Computed values

With DFT (PBEsol), we obtain for a (110)-oriented film of GaSb (gallium antimonide) (about 9 Å thick, with As for the outermost Sb) a nearest-neighbor distance averaged over all atoms of 2.524 angstrom, a thickness d from the bottommost to the topmost atom of 6.561 angstrom and a substituent–host nearest-neighbor distance in the film of 2.467 angstrom.

With r2SCAN meta-GGA, we obtain for the (010) surface of CdP2 (Pna21) (8.2 Å film) a nearest-neighbor distance averaged over all atoms of 2.313 angstrom, a vertical distance between the film's topmost and bottommost nuclei of 7.707 angstrom and a minimum interatomic distance of 2.171 angstrom.